Calculated properties

| crystal | space group | case | theory | cleavage energy [J m-2] |
|---|---|---|---|---|
| trigonal manganese disulphide | #164 | two-dimensional structure, 2 ML | r2SCAN+rVV10 | 0.33 |